Computed values

According to r2SCAN+rVV10, melt-quenched amorphous 51ZrO<sub>2</sub>·49TiO<sub>2</sub> (remark: a learned potential made the glass) has a density ρ of 4.801 g/cm3, an elastic modulus of 137 GPa, an average cation coordination of 6.21, an average bond distance of 2.054 Å and an energy of formation ΔE<sub>f</sub> of -3.49 eV per atom.

According to r2SCAN+rVV10, melt-quenched amorphous Si<sub>0.65</sub>Mg<sub>0.35</sub>O<sub>1.004</sub>N<sub>0.43</sub> (remark: a learned potential made the glass) has a density ρ of 2.825 g/cm3, an elastic modulus of 128 GPa, an average cation coordination of 4.23, an average bond distance of 1.820 Å and an energy of formation ΔE<sub>f</sub> of -2.37 eV per atom.

According to DFT (r2SCAN), melt-quenched amorphous Ge<sub>5</sub>Si<sub>20</sub>Te<sub>45</sub>Se<sub>30</sub> (remark: a learned potential made the glass) has a dielectric constant κ (static) of 11.9.

According to r2SCAN with HSE06's shift, melt-quenched amorphous Ge<sub>13</sub>Sb<sub>25</sub>Te<sub>42</sub>Se<sub>20</sub> (remark: a learned potential made the glass; this method failed a lab check: Tauc gap, between like materials) has a theoretical Tauc-plot optical bandgap of 0.900 eV.

At the r2SCAN+rVV10 level, melt-quenched amorphous 82.8SiO<sub>2</sub>·7.5K<sub>2</sub>O·9.7MgO (remark: a learned potential made the glass) shows a density ρ of 2.359 g/cm3, an elastic modulus of 58.5 GPa, an average cation coordination of 4.52, an average bond distance of 1.967 Å and an energy of formation ΔE<sub>f</sub> of -2.93 eV per atom.

At the r2SCAN with HSE06's shift level, melt-quenched amorphous As<sub>50</sub>Te<sub>39</sub>Se<sub>11</sub> (remark: a learned potential made the glass; this method failed a lab check: Tauc gap, between like materials) shows a theoretical Tauc-plot optical bandgap of 0.903 eV.

According to r2SCAN+rVV10, amorphous Si57Al30K13 oxide (remark: a learned potential made the glass) has a density ρ of 2.339 g/cm3, an elastic modulus of 67.3 GPa, an average cation coordination of 4.55, an average bond distance of 1.967 Å and an energy of formation ΔE<sub>f</sub> of -3.00 eV per atom.

According to r2SCAN+rVV10, melt-quenched amorphous Ge<sub>15</sub>Sb<sub>22</sub>Te<sub>13</sub>S<sub>50</sub> (remark: a learned potential made the glass) has a density ρ of 3.974 g/cm3, an elastic modulus of 18.0 GPa, a ⟨CN⟩ of 2.57, an average bond distance of 2.456 Å and an energy of formation ΔE<sub>f</sub> of -0.195 eV per atom.

According to r2SCAN+rVV10, melt-quenched amorphous 42.4Lu<sub>2</sub>O<sub>3</sub>·27.1Ta<sub>2</sub>O<sub>5</sub>·30.5HfO<sub>2</sub> (remark: a learned potential made the glass) has a density ρ of 8.715 g/cm3, an elastic modulus of 110 GPa, an average cation coordination of 6.14, an average bond distance of 2.135 Å and an energy of formation ΔE<sub>f</sub> of -3.52 eV per atom.

According to r2SCAN with HSE06's shift, melt-quenched amorphous 75SiO<sub>2</sub>·25Al<sub>2</sub>O<sub>3</sub> (remark: a learned potential made the glass) has a theoretical Tauc-plot optical bandgap of 6.40 eV and a n(633 nm) of 1.509.

At the r2SCAN+rVV10 level, melt-quenched amorphous 43.9Ta<sub>2</sub>O<sub>5</sub>·56.1TiO<sub>2</sub> (remark: a learned potential made the glass) shows a density ρ of 6.456 g/cm3, an elastic modulus of 102 GPa, an average cation coordination of 5.63, an average bond distance of 1.952 Å and an energy of formation ΔE<sub>f</sub> of -3.11 eV per atom.

According to r2SCAN with HSE06's shift, melt-quenched amorphous In<sub>20</sub>Ge<sub>27</sub>Te<sub>17</sub>Se<sub>36</sub> (remark: a learned potential made the glass; this method failed a lab check: Tauc gap, between like materials) has a theoretical Tauc-plot optical bandgap of 0.724 eV.